PBEsol on rescaled r2SCAN geometries predicts that an extra B atom in amorphous Ta2N (in one cell, at the highest saddle of the easiest endless path, with nearby atoms N 2.13, Ta 2.15, Ta 2.19, Ta 2.26, Ta 2.31, Ta 2.63 Å away, without zero-point energy) (remark: not checked against measurements; for H in metallic glasses such barriers are mostly above the measured ones; a learned potential made the glass) has an activation energy of permeation (per atom, from α-rhombohedral B) of 1.85 eV and an E_a,diff of 3.47 eV.

r2SCAN+rVV10 on rescaled PBEsol geometries predicts that the step running along the [1-12] direction on the (110) facet of Cu (#225) (unreconstructed, one layer high, from the vicinal (13 11 -1) surface with terraces 12.4 Å wide) (remark: this method missed its lab check) has a ledge formation energy per edge repeat unit of 184 meV and a formation energy per unit length of step edge of 42.1 meV/Å.

scalar-relativistic LDA predicts that the isolated neutral Al–Zn diatomic system (lowest electronic state found, relative to the separate atoms) (remark: not checked against measurements) has a two-body interaction energy at 0.5 Å separation of 763.8 eV, a two-body interaction energy at 0.6 Å separation of 445.4 eV, a two-body interaction energy at 0.7 Å separation of 266.4 eV, a two-body interaction energy at 0.8 Å separation of 156.2 eV, a two-body interaction energy at 0.9 Å separation of 93.71 eV and a two-body interaction energy at 1 Å separation of 58.43 eV.

HISS predicts that amorphous In2O3 with one O atom replaced by N (at an O site originally bonded to In at 2.07 Å, In at 2.08 Å, In at 2.14 Å) (remark: a learned potential made the glass; not checked against measurements, and a related check on crystals missed; one site in one model) has an E_c − ε(-1/+1) of 0.68 eV and an ε(-1/+1) − E_v of 2.28 eV.